Computed values

Q: What does DFT-PBE give for the point defect Ta(Nb) in NbN (Amm2) (25% Ta doping, -1.2% biaxial strain in the (10-10) plane)?
A: The density of states within about 0.4 eV of the Fermi energy is 0.115 states/eV per atom.

Task: estimate the DFT-PBE result for the point defect V(Zr) (q = 0) in HfZrMo4 (F-43m) (24-atom simulation cell).
Answer: density of states within about 0.4 eV of the Fermi energy 0.820 states/eV per atom

Task: estimate the DFT-PBE result for Nb3Te4 (P63/m).
Answer: density of states within about 0.4 eV of the Fermi energy 0.449 states/eV per atom

Task: estimate the DFT-PBE result for HfZr2N3 (C2/m).
Answer: density of states within about 0.4 eV of the Fermi energy 0.309 states/eV per atom

Q: What does DFT (LDA) give for the point defect V(Ti) (q = 0) in TiMoS2Te2 (P3m1) (24-atom simulation cell)?
A: The density of states within about 0.4 eV of the Fermi energy is 0.266 states/eV per atom.

Q: What does DFT (LDA) give for TaMoS2Se2 (P-6m2) (remark: doubtful)?
A: The density of states within about 0.4 eV of the Fermi energy is 0.401 states/eV per atom.

Task: estimate the DFT-PBE result for the point defect Pb(Ti) (site 1 of 3) in Ti5SnN6 (C2/m) (site fraction 1/10).
Answer: density of states within about 0.4 eV of the Fermi energy 0.392 states/eV per atom

Task: estimate the DFT-PBEsol result for beta-MoB2 (R-3m).
Answer: density of states within about 0.4 eV of the Fermi energy 0.293 states/eV per atom

Q: What does optB88-vdW give for In12Te15Se (R3m)?
A: The density of states within about 0.4 eV of the Fermi energy is 0.266 states/eV per atom.

Q: What does DFT-PBEsol give for Ag (Fm-3m) (remark: doubtful: the k-mesh, or the interpolation on it, may be too coarse)?
A: The density of states within about 0.4 eV of the Fermi energy is 0.310 states/eV per atom.

Q: What does DFT-PBEsol give for a neutral P vacancy in InAl2N2P (P3m1) (24-atom cell)?
A: The density of states within about 0.4 eV of the Fermi energy is 0.127 states/eV per atom.

Q: What does DFT-PBEsol give for the point defect In(Mg) (next to 10 Mg and 2 Sb) in Mg6CuSb (Amm2) (4.17% In doping)?
A: The density of states within about 0.4 eV of the Fermi energy is 0.352 states/eV per atom.

Task: estimate the DFT-r2SCAN result for MnFe3Ni4 (I4/mmm).
Answer: density of states within about 0.4 eV of the Fermi energy 0.672 states/eV per atom, spin polarization near EF -58.88 % and maximum local spin moment 3.581 Bohr magnetons

Q: What does DFT-PBEsol give for Pb substituting for Ti in TiO (P63/mmc) (1 in 18)?
A: The density of states within about 0.4 eV of the Fermi energy is 0.462 states/eV per atom.

Q: What does DFT (LDA) give for the point defect Pb(Sb) in NiSbS (P213) (25% Pb doping)?
A: The density of states within about 0.4 eV of the Fermi energy is 0.478 states/eV per atom.

Q: What does GFN1-xTB (tight binding) give for the point defect Sb(S) (next to 2 Nb and 1 W) in NbWS2Se2 (Cm) (site fraction 1/12) (remark: doubtful: the average over energy may be far from the value at the Fermi level itself, and can even change the other way)?
A: The density of states within about 0.4 eV of the Fermi energy is 0.681 states/eV per atom.

Task: estimate the DFT-PBE result for the point defect Bi(Ni) in NiS (R-3m) (site fraction 1/14) (remark: doubtful).
Answer: density of states within about 0.4 eV of the Fermi energy 0.674 states/eV per atom

Q: What does DFT-r2SCAN give for Sc5Ta5Ge6 (Pm)?
A: The density of states within about 0.4 eV of the Fermi energy is 0.572 states/eV per atom.

Q: What does r²SCAN+rVV10 give for a neutral Se vacancy (site 1 of 3) in LiTi3Se6 (P-3m1) (30-atom cell)?
A: The density of states within about 0.4 eV of the Fermi energy is 0.501 states/eV per atom.

Task: estimate the DFT-PBE result for Nb substituting for Ti (3-fold site) in Ti3W3Al2C4 (P-3m1) (1 in 12).
Answer: density of states within about 0.4 eV of the Fermi energy 0.362 states/eV per atom

Task: estimate the revPBE result for In3SbBi2 (P3m1).
Answer: density of states within about 0.4 eV of the Fermi energy 0.115 states/eV per atom, G_VRH 15.19 GPa, E_Hill 39.05 GPa, single-crystal elastic constant C11 53.39 GPa, single-crystal elastic constant C12 20.34 GPa and single-crystal elastic constant C13 17.24 GPa

Task: estimate the DFT-r2SCAN result for the point defect V(Ta) (q = 0) in TiTaCN (R3m) (28-atom simulation cell).
Answer: density of states within about 0.4 eV of the Fermi energy 0.264 states/eV per atom

Task: estimate the DFT-PBE result for a neutral In vacancy in AgCuIn4 (I422) (24-atom cell).
Answer: density of states within about 0.4 eV of the Fermi energy 0.408 states/eV per atom

Q: What does DFT-PBE give for TiMoCo2Si2 (Pmn21)?
A: The density of states within about 0.4 eV of the Fermi energy is 0.661 states/eV per atom.

Q: What does PW91 give for the point defect Be(Si) (q = 0) in Be4NiSi (F-43m) (24-atom simulation cell) (remark: doubtful: the average over energy may be far from the value at the Fermi level itself, and can even change the other way)?
A: The density of states within about 0.4 eV of the Fermi energy is 0.223 states/eV per atom.

Task: estimate the DFT-r2SCAN result for the point defect Cs(i) (q = 0) in β-pyrochlore CsOs2O6 (36-atom simulation cell) (remark: doubtful: the average over energy may be far from the value at the Fermi level itself, and can even change the other way).
Answer: density of states within about 0.4 eV of the Fermi energy 0.524 states/eV per atom

Task: estimate the r²SCAN+rVV10 result for Mn3Co2Ni7 (P2/m).
Answer: density of states within about 0.4 eV of the Fermi energy 0.627 states/eV per atom, spin polarization near EF -40.46 % and maximum local spin moment 3.543 Bohr magnetons

Q: What does DFT-r2SCAN give for ScTaPbGe3 (C2)?
A: The density of states within about 0.4 eV of the Fermi energy is 0.388 states/eV per atom.

Q: What does LAK give for Hf3CN2 (Immm)?
A: The density of states within about 0.4 eV of the Fermi energy is 0.236 states/eV per atom.

Task: estimate the rVV10 result for ThIrGa (P31m).
Answer: density of states within about 0.4 eV of the Fermi energy 0.635 states/eV per atom

Task: estimate the DFT (LDA) result for W3TiSi2C6 (P31m).
Answer: density of states within about 0.4 eV of the Fermi energy 0.441 states/eV per atom

Q: What does DFT-r2SCAN give for HfTi3N4 (Cmmm)?
A: The density of states within about 0.4 eV of the Fermi energy is 0.406 states/eV per atom.